Crystal	Space group	Case	Method	Result
Al2TeS4	C2/m	+4.5% shear strain between [010] and [100]	HSE06+D3	computed energy gap 2.48 eV
Sr2UPbO6	Fm-3m	-	r2SCAN	hole effective mass mh* harmonically averaged over directions 2.344 m0